Calculated properties

When vacancy-assisted rhodium migration in CZr (Fm-3m) (on the Zr sublattice, in a pair with one Zr vacancy) is calculated with r2SCAN meta-GGA, the net Bader charge of the Rh atom in the transition state is 0.03 e, the transition-state rhodium magnetic moment is 0 μ_B, the saddle-point relaxation volume is 3.4 Å³ and the nearest rhodium-carbon distance at the transition state is 1.99 Å. We ran r2SCAN meta-GGA on Rh on Al's site in OsAl (Pm-3m) and found that its partial charge on rhodium from Bader analysis is -0.13 e, its magnetic moment on the Rh atom is 0 μ_B, its relaxation volume is 1.9 Å³, its minimum Rh-Os distance is 2.62 Å and its minimum Rh-Al distance is 2.98 Å. When a surface Rh atom (bonded to H and 9 Rh, and to N of the adsorbate; 0.2 Å above the adsorbate-free surface's top heavy atom) beside the adsorbed product of the step NH3 → NH2* + H* (NH3 dissociates at a bond to H) on bare Rh(111) (coverage 1.01 per nm²) is calculated with r2SCAN on r2SCAN+rVV10 geometries (remark: the product may have lower forms), the atoms-in-molecules (AIM) charge on Rh in the ground state is 0.18 e and the final-state partial charge on Rh from Bader analysis, including the charge of the core hole is 0.04 e. When rhodium interstitial migration in B$_{2}$Nb (P6/mmm) is calculated with r2SCAN meta-GGA, the net Bader charge of the Rh atom in the transition state is -0.68 e, the transition-state rhodium magnetic moment is 0 μ_B, the saddle-point relaxation volume is 24.8 Å³, the nearest rhodium-boron distance at the transition state is 2.09 Å and the nearest rhodium-niobium distance at the transition state is 2.12 Å. When rhodium at the carbon position in CW$_{2}$ (P-31m) (energetically preferred site among the inequivalent ones) is calculated with r2SCAN meta-GGA, the partial charge on rhodium from Bader analysis is -0.99 e, the magnetic moment on the Rh atom is 0 μ_B, the relaxation volume is 13.4 Å³ and the minimum Rh-W distance is 2.32 Å.